DFT results

r²SCAN+U gives Cu5O2(PO4)2 in P-1 a largest atom-resolved magnetic moment of 0.72 μB, a volume magnetization μ_0M of 0.00 T and a min(E_non-FM) − E_FM of -16 meV per magnetic atom.
r²SCAN+rVV10 predicts that orthorhombic ZnN2O2F4 in Pmmn has a bulk modulus of 51 GPa.
AMSET without the carriers' screening of phonons (r²SCAN's bands fitted to HSE06's, with spin-orbit coupling) predicts that rhombohedral ordered Sn0.5Ge0.5Se in R3m (temperature: 900, bands: hse06, carriers: holes, doping: 19) has a Fröhlich scattering fraction for holes in the impurity-free crystal at 900 K of 60 %, an inverse hole lifetime due to polar phonons in the impurity-free crystal at 900 K of 111.3 per ps, a p-type conductivity at p = 10¹⁹ cm⁻³ and 900 K (AMSET) of 67 S/cm and a thermoelectric power from AMSET for 10¹⁹ holes/cm³ at 900 K of 248 uV/K.
r2SCAN meta-GGA predicts that hexagonal WCrSi4 in P6_422 has an E_f of -0.22 eV/atom.
r²SCAN+rVV10 gives the (110) surface plane of monoclinic Cu2Al2Te3Se in C2 a specific surface energy of 0.55 J m⁻².
r2SCAN meta-GGA gives Zr2GaN in P63/mmc an elastic shear modulus of 99 GPa and an E of 244 GPa.
r²SCAN+rVV10 predicts that the (10-17) surface plane of hexagonal InGaSeS in P6_3mc (remark: may be polar) has a specific surface energy of 0.70 J m⁻².
r2SCAN meta-GGA predicts that the (11-20) surface plane of hexagonal ZrAg2 in P6/mmm has a specific surface energy of 1.55 J m⁻².
r2SCAN meta-GGA predicts that the (111) surface of ThNi2Si2 in P4/nmm (no spin) has an E_vac − E_F of 4.02 eV.
r2SCAN meta-GGA predicts that HfTaNbON4 in Cmc21 has a volumetric mass density of 8.26 g cm⁻³, an E_hull (compound itself excluded from the hull) of 14 meV atom⁻¹ and a cohesive energy of 7.10 eV/atom.
r2SCAN meta-GGA predicts that Ba3Sc2IrO9 in Immm has a magnetic moment of 0.00 μ_B/atom.
r2SCAN meta-GGA gives tetragonal Ga2SiS in I-42d a bulk modulus of 69 GPa.
r²SCAN+rVV10 predicts that Ti3Nb9AlSb3 in R3 has a volumetric mass density of 7.96 g cm⁻³, an E_hull (compound itself excluded from the hull) of 23 meV atom⁻¹, a cohesive energy of 5.84 eV/atom and a density of states at the Fermi level of 1.21 per eV per atom.
r2SCAN meta-GGA gives monoclinic KMn4O8 in Cm a bulk modulus of 134 GPa.
r2SCAN meta-GGA gives the (210) surface of MnFeSi2 in P21 a specific surface energy of 1.89 J m⁻².
r²SCAN+rVV10 predicts that orthorhombic Mo2IrB3 in Cmcm has a magnetic moment of 0.00 μ_B/atom.
r2SCAN meta-GGA predicts that the (310) surface plane of cubic Ta3Sb in Pm-3n has an E_vac − E_F of 3.99 eV.
r2SCAN meta-GGA gives the (10-11) surface plane of trigonal Sn2SbTe3 in P-3m1 (remark: perhaps lowered by a distortion) a specific surface energy of 0.28 J m⁻².
r2SCAN meta-GGA predicts that MoTcSi in P-62m has a magnetic moment of 0.00 μ_B/atom.
r2SCAN meta-GGA gives monoclinic KSrBiTeO6 in Pc a bulk modulus of 124 GPa.
r²SCAN+rVV10 predicts that cubic bismuth sesquioxide in Fd-3m has a r2SCAN full-QHA average linear CTE at 300 K of 15.5 ppm/K and a degree of cancellation of the positive thermal expansivity contribution by negative-γ phonon modes at T = 300 K (r2SCAN meta-GGA) of 4 %. Experiment gives Bi2O3 (α, P21/c) a linear thermal expansion coefficient of 14 10⁻⁶/K (298 to 1003 K, mean).
PBE0 gives Ba3Si6O7(CN2)2N4 in P1 a high-frequency dielectric constant of 2.98, a lowest optical phonon frequency ω_opt(Γ) of 7 cm⁻¹ and a frequency of the highest optical mode at the Γ point (LO–TO splitting included) of 2337 cm⁻¹.
HSE06 hybrid DFT gives orthorhombic BIBO in C222_1 an E_f of -2.18 eV/atom.
DFT (PBEsol) gives cubic HfNiPtBe3 in P2_13 a magnetic moment of 0.00 μ_B/atom.
r2SCAN meta-GGA gives the (01-13) surface plane of trigonal LaCu2BS4 in P3_121 (remark: perhaps lowered by a distortion) a specific surface energy of 0.70 J m⁻².
r²SCAN+U gives Ag4Mn3O8 in R32 a volume per atom of 11.8 Å³ per atom.
r2SCAN meta-GGA gives rhombohedral Fe3Co4 in R-3 a volume per atom of 11.3 Å³ per atom.
HSE06 hybrid DFT predicts that trigonal LaGeSbO6 in P312 has a magnetic moment of 0.00 μ_B/atom.
derived from HSE06, and from the Bethe-Salpeter equation (on r²SCAN's bands, from G0W0's gap), with any spin-orbit correction gives trigonal GaBCH3F3 in P-3m1 (gap: G0W0) an excitation energy of the lowest optically active exciton, including any spin-orbit correction of 6.95 eV.
HSE06 hybrid DFT gives monoclinic Cs4Rb2Ti2O7 in P2_1/c a calculated band gap of 4.91 eV.
r²SCAN+rVV10 gives hexagonal TbRh3B2 in P6/mmm a volume per atom of 13.0 Å³ per atom.
r2SCAN meta-GGA predicts that rhombohedral La2MgGeO6 in R-3 has an E_f of -3.12 eV/atom.